At the r2SCAN+SOC level, the (110) CaNiGa2 surface [Cmcm] (slab thickness = 7.4 Å) (remark: doubtful) shows a DOS within ~0.2 eV of E_F of 0.384 states/eV per atom. According to r2SCAN+D3(BJ), the (001) Y2InN surface [Cmcm] (slab thickness = 4.8 Å) has a DOS within ~0.2 eV of E_F of 0.542 states/eV per atom. At the DFT-LDA level, the (010) Sc6Ir5Pt surface [Cmmm] (slab thickness = 6.6 Å) shows a DOS within ~0.2 eV of E_F of 0.561 states/eV per atom. According to r2SCAN+D3(BJ), a sheet of TaWS3Te [Cm] (2 layers) has a DOS within ~0.2 eV of E_F of 0.495 states/eV per atom. At the GGA-PBEsol level, the (10-10) La3CoGa3Sn2 surface [P-62m] (slab thickness = 19.2 Å) shows a DOS within ~0.2 eV of E_F of 0.632 states/eV per atom. According to HISS, the (110) surface of TiCu2Al [Fm-3m] (4.2 Å film) has a DOS within ~0.2 eV of E_F of 0.647 states/eV per atom. According to MS1, the (11-20) HfAuAl surface [P-6m2] (slab thickness = 8.8 Å) has a DOS within ~0.2 eV of E_F of 0.814 states/eV per atom. According to r²SCAN, a (101)-oriented slab of BaPt4Al4 (~8 Å thick, indexed on the ordered crystal's axes, outermost Al replaced by Ga) has a DOS within ~0.2 eV of E_F of 0.401 states/eV per atom. At the HSE level, the (101) CoPd4Al5 surface [P4/mmm] (slab thickness = 5.8 Å) shows a DOS within ~0.2 eV of E_F of 0.307 states/eV per atom, a spin polarization near E_F of -5.18 % and a largest on-site spin moment of 1.481 Bohr magnetons. According to r2SCAN+SOC, the (11-20) YHfPt4Ga2 surface [P-6m2] (slab thickness = 10.7 Å) has a DOS within ~0.2 eV of E_F of 0.563 states/eV per atom. According to r2SCAN+SOC, the (001) Sc2SbSe surface [Pnma] (slab thickness = 13.4 Å) has a DOS within ~0.2 eV of E_F of 0.843 states/eV per atom. According to BEEF-vdW, the (100) HfPt2Cu surface [Pmmn] (slab thickness = 9.1 Å) has a DOS within ~0.2 eV of E_F of 0.379 states/eV per atom. At the DFT-LDA level, an atomically thin sheet of VSn2Se6 [P-31m] (1-layer-thick film) (remark: doubtful: the cells may differ in a second way, such as a distortion that only some of them made, so their differences needn't come from the stated change) shows a DOS within ~0.2 eV of E_F of 0.511 states/eV per atom. According to GGA-PBEsol, the (001) HfFeGe surface [I4/mmm] (slab thickness = 19.7 Å) has a DOS within ~0.2 eV of E_F of 0.619 states/eV per atom, a spin polarization near E_F of -22.33 % and a largest on-site spin moment of 1.630 Bohr magnetons. According to r2SCAN+SOC, the (11-20) ScAuGa surface [P63/mmc] (slab thickness = 6.6 Å) (remark: doubtful) has a DOS within ~0.2 eV of E_F of 0.741 states/eV per atom. At the GGA-PBEsol level, the (010) Y3Co2Sn3 surface [C2/m] (slab thickness = 6.5 Å) shows a DOS within ~0.2 eV of E_F of 0.974 states/eV per atom. According to HSE12s, the (010) Nb5Cr surface [Cmmm] (slab thickness = 6.7 Å) (remark: doubtful) has a DOS within ~0.2 eV of E_F of 0.938 states/eV per atom. At the r²SCAN level, a (010)-oriented slab of CrRh2 (t_film ≈ 14 Å, surface ∥ parent {10-10}_hex) shows a DOS within ~0.2 eV of E_F of 1.269 states/eV per atom. At the GGA-PBEsol level, a (100)-oriented slab of Mn5Ge (~7 Å thick, outermost Mn replaced by Fe) (remark: doubtful) shows a DOS within ~0.2 eV of E_F of 0.982 states/eV per atom, a spin polarization near E_F of 7.00 % and a largest on-site spin moment of 3.317 Bohr magnetons. At the GGA-PBEsol level, La2YO3 [P-3m1] shows a DOS within ~0.2 eV of E_F of 0.433 states/eV per atom, a shear modulus (VRH average) of 77.10 GPa, an E_Hill of 196.1 GPa, a C11 of 242.9 GPa, a C12 of 72.47 GPa and a C13 of 113.9 GPa. At the HSE level, Y3CuAl3Ge2 [P-62m] shows a DOS within ~0.2 eV of E_F of 0.361 states/eV per atom. At the GGA-PBEsol level, the (110) Hf2Au3 surface [I4/mmm] (slab thickness = 7.3 Å) shows a DOS within ~0.2 eV of E_F of 0.883 states/eV per atom. According to r²SCAN, PuOs2Si2 [I4/mmm] has a DOS within ~0.2 eV of E_F of 0.760 states/eV per atom, a spin polarization near E_F of 19.56 % and a largest on-site spin moment of 4.956 Bohr magnetons. According to r²SCAN, the (110) YRhGe surface [Pnma] (slab thickness = 7.2 Å) has a DOS within ~0.2 eV of E_F of 0.562 states/eV per atom. At the GGA-PBEsol level, the (110) surface of Nb4W3Mo4 [C2/m] (4.4 Å film) shows a DOS within ~0.2 eV of E_F of 1.169 states/eV per atom. According to r2SCAN+rVV10, the (110) surface of Nb2CrMn [Fm-3m] (10.8 Å film) has a DOS within ~0.2 eV of E_F of 0.669 states/eV per atom, a spin polarization near E_F of -38.24 % and a largest on-site spin moment of 3.189 Bohr magnetons. According to HSE12, the (100) Au4Ag5In surface [C2/m] (slab thickness = 7.2 Å) (remark: doubtful) has a DOS within ~0.2 eV of E_F of 0.176 states/eV per atom. According to HSE, the (100) surface of VNi3 [Pmmn] (8.1 Å film) has a DOS within ~0.2 eV of E_F of 0.565 states/eV per atom. According to r2SCAN+SOC, the (010) surface of Cd4SSe3 [C2/m] (9.8 Å film) has a DOS within ~0.2 eV of E_F of 0.138 states/eV per atom. At the r²SCAN level, the (110) ZrPtCuAl surface [F-43m] (slab thickness = 6.7 Å) shows a DOS within ~0.2 eV of E_F of 0.648 states/eV per atom. According to mBEEF, the (001) CoNi4 surface [I4/m] (slab thickness = 6.9 Å) has a DOS within ~0.2 eV of E_F of 0.682 states/eV per atom, a spin polarization near E_F of -59.16 % and a largest on-site spin moment of 2.019 Bohr magnetons. At the HISS+SOC level, the (100) MgIrZn2 surface [I4/mmm] (slab thickness = 7.6 Å) (remark: doubtful) shows a DOS within ~0.2 eV of E_F of 0.433 states/eV per atom.